formula  symmetry  system  experiment  functional  remark  result
Pb2Se5  P1, No. 1  K interstitial  -  the study of a defect (r2SCAN+rVV10, against HSE06's band edges)  -  ΔE_f of the defect at midgap under optimal growth conditions for its formation 0.87 eV; interstitial E_f at E_F = E_g/2 (elemental chemical potential) -1.57 eV
ScGeSe  P-3m1, No. 164  -  -  r2SCAN+rVV10  -  net spin moment 0.00 μB per atom
Y6SbSe4  Cmcm, No. 63  -  -  r2SCAN+rVV10  -  elongation of the Wulff polyhedron 1.17; flatness of the Wulff polyhedron 1; proportion of the equilibrium particle surface occupied by the dominant facet type 49 %; weighted surface energy of the Wulff shape 0.92 J/m²; formation energy ΔE_f for a 5 nm crystallite -1.559 eV atom⁻¹; equilibrium morphology sphericity 0.89
zircon-type LuVO4  -  -  density 6.266 g/cm³ (zircon-type, single crystal, 296 K, X-ray density, single-crystal X-ray diffraction)  r2SCAN+rVV10  -  ρ_calc 6.35 g/cc; cohesive energy E_c 6.78 eV atom⁻¹
Ba3Al3N5  P-1, No. 2  -  -  r2SCAN meta-GGA  -  heat of formation -1.18 eV atom⁻¹
LaScSi3(101)  Cmcm, No. 63  -  -  r2SCAN+rVV10  -  γ_surf 1.09 J/m²
NiIrSi  Pnma, No. 62  -  -  OFR2  -  mean atomic volume 12.0 Å³ per atom
Au8Sc7RhS16  R-3m  -  -  r2SCANh  -  ρ_calc 5.87 g/cc; decomposition energy (negative if stable) 34 meV/atom
Zr3GaC4  Pm-3m, No. 221  -  -  r2SCAN meta-GGA  -  heat of formation -0.30 eV atom⁻¹
YCoB5O10  P21/c, No. 14  -  -  r2SCAN+U  -  ρ_calc 3.96 g/cc; decomposition energy (negative if stable) -12 meV/atom
HfPd5Si  P4/mmm  -  -  RPBE  -  OH adsorption energy (RPBE) -0.96 eV; RPBE adsorption energy difference ΔE_H − ΔE_OH 0.64 eV
pyrite-type CdS2(511)  -  -  -  r2SCAN meta-GGA  may be polar  γ_surf 0.49 J/m²